Computed values

According to hybrid DFT (HSE06), the (101) facet of SrGaAlS4 (P4/nbm) (slab thickness = 9.2 Å) has an IP of 6.70 eV.
According to r²SCAN+rVV10, the (10-10) surface of KFeMo2O8 (P-3m1) (4.9 Å film) has an IP of 5.70 eV.
At the DFT (r2SCAN) level, Cl substituting for Se in a sheet of TeSe2 (1 in 24) (remark: doubtful) shows an IP of 5.44 eV.
At the DFT (r2SCAN) level, the (100) surface of YSc4N5 (I4/m) (10.8 Å film) shows an IP of 3.63 eV.